Simulation summary

crystal & symmetry & system & theory & result \\
\hline
Si3Ge5 & No. 25 & biaxial ε∥ = +1.5%, (100) plane & r2SCAN & longest distance from Ge to its first shell of neighbours 2.473 Å; strain normal to the (100) plane -0.580 % \\
CdGeAs2 & Amm2 & -1% biaxial strain in the (001) plane & PBE & longest distance from Ge to its first shell of neighbours 2.698 Å; strain normal to the (001) plane 1.238 % \\
Ge3Si7 & No. 8 & uniaxially strained by -2.4% along [010] & PBE & longest distance from Ge to its first shell of neighbours 2.441 Å; mean transverse strain 0.470 % \\
TiTaSiGe & No. 47 & uniaxially strained by +2% along [100] & PBE & longest distance from Ge to its first shell of neighbours 3.014 Å; mean transverse strain -0.686 % \\
SnSi3Ge4 & No. 8 & biaxial ε∥ = -0.75%, (100) plane & r2SCAN & longest distance from Ge to its first shell of neighbours 2.592 Å; strain normal to the (100) plane 0.225 % \\
Pt3Ni3Ge2Si & No. 6 & biaxial ε∥ = -4.5%, (001) plane & PBEsol & longest distance from Ge to its first shell of neighbours 2.779 Å; strain normal to the (001) plane 6.140 % \\
Ni4GeSi & No. 31 & - & PBEsol & longest distance from Ge to its first shell of neighbours 2.681 Å \\
GeSi2O6 & C2 & -2% uniaxial strain along [001] & PBE & longest distance from Ge to its first shell of neighbours 1.755 Å; mean transverse strain 0.473 % \\
WMo2GeSi5 & Cm & -2.4% uniaxial strain along [010] & r2SCAN & longest distance from Ge to its first shell of neighbours 2.671 Å; mean transverse strain 0.351 % \\
SnPbGe2Si16 & No. 6 & biaxial ε∥ = +4.5%, (001) plane & PBE & longest distance from Ge to its first shell of neighbours 2.513 Å; strain normal to the (001) plane -1.582 % \\
Si5C3Ge2 & No. 44 & biaxial ε∥ = +1%, (001) plane & r2SCAN & longest distance from Ge to its first shell of neighbours 2.332 Å; strain normal to the (001) plane -0.799 % \\
SnGe3Se4 & No. 6 & uniaxially strained by -0.75% along [010] & rev-vdW-DF2 & longest distance from Ge to its first shell of neighbours 2.621 Å; mean transverse strain 0.303 % \\
Ge4OS3 & No. 6 & uniaxially strained by -1.6% along [010] & rev-vdW-DF2 & longest distance from Ge to its first shell of neighbours 2.540 Å; mean transverse strain 0.806 % \\
Mo2Ti2Si3Ge & No. 6 & biaxial ε∥ = +0.5%, (001) plane & PBEsol & longest distance from Ge to its first shell of neighbours 3.062 Å; strain normal to the (001) plane -0.496 % \\
ZrGeTe4 & No. 36 & uniaxially strained by -2.4% along [001] & r2SCAN+D3(BJ) & longest distance from Ge to its first shell of neighbours 2.834 Å; mean transverse strain 0.708 % \\
Pd2Ni2GeSi3 & Pm & +0.5% biaxial strain in the (001) plane & PBEsol & longest distance from Ge to its first shell of neighbours 2.528 Å; strain normal to the (001) plane -0.539 % \\
Ge3Si3N8 & No. 5 & uniaxially strained by +1.2% along [100] & PBE & longest distance from Ge to its first shell of neighbours 1.883 Å; mean transverse strain -0.289 % \\
HfCo5NiGe6 & No. 35 & - & PBEsol & longest distance from Ge to its first shell of neighbours 2.623 Å \\
GeSiO4 & No. 65 & uniaxially strained by -1.2% along [001] & PBEsol & longest distance from Ge to its first shell of neighbours 1.932 Å; mean transverse strain 0.390 % \\
Rb2GeS3 & No. 12 & biaxial ε∥ = +1.5%, (001) plane & PBEsol & longest distance from Ge to its first shell of neighbours 2.304 Å; strain normal to the (001) plane -0.876 % \\
TiCr2Ge6 & No. 21 & biaxial ε∥ = -4.5%, (001) plane & PBE & longest distance from Ge to its first shell of neighbours 2.676 Å; strain normal to the (001) plane 2.127 % \\
SnGeSi2O8 & No. 47 & - & PBEsol & longest distance from Ge to its first shell of neighbours 1.974 Å \\
Pt8Ge3Si5 & No. 6 & uniaxially strained by +2% along [100] & r2SCAN & longest distance from Ge to its first shell of neighbours 2.962 Å; mean transverse strain -0.698 % \\
Ca2Ge & Pnma & -0.5% biaxial strain in the (001) plane & r2SCAN & longest distance from Ge to its first shell of neighbours 3.568 Å; strain normal to the (001) plane 0.359 % \\
In2GeSiO7 & No. 8 & biaxial ε∥ = +3.6%, (001) plane & PBE & longest distance from Ge to its first shell of neighbours 1.776 Å; strain normal to the (001) plane -3.765 % \\
Pt2GeSi & No. 26 & uniaxially strained by +2.4% along [001] & PBEsol & longest distance from Ge to its first shell of neighbours 2.971 Å; mean transverse strain -0.810 % \\
Sn2Ge2Se3Te & No. 6 & biaxial ε∥ = +0.75%, (001) plane & rev-vdW-DF2 & longest distance from Ge to its first shell of neighbours 2.831 Å; strain normal to the (001) plane -0.365 % \\
HfGeSi2O8 & No. 47 & uniaxially strained by +2.4% along [100] & PBE & longest distance from Ge to its first shell of neighbours 1.966 Å; mean transverse strain -0.813 % \\
GeSi3O8 & No. 5 & biaxial ε∥ = -1.6%, (001) plane & PBEsol & longest distance from Ge to its first shell of neighbours 1.743 Å; strain normal to the (001) plane -0.202 % \\
Sn2GeSi & No. 25 & biaxial ε∥ = +0.75%, (100) plane & r2SCAN & longest distance from Ge to its first shell of neighbours 2.659 Å; strain normal to the (100) plane -0.404 % \\
Sn3GeSi2N8 & Pm & -2% uniaxial strain along [001] & PBE & longest distance from Ge to its first shell of neighbours 1.878 Å; mean transverse strain 0.708 % \\
TaNi3GeSi3 & No. 6 & biaxial ε∥ = +1.5%, (001) plane & PBEsol & longest distance from Ge to its first shell of neighbours 2.945 Å; strain normal to the (001) plane -1.531 % \\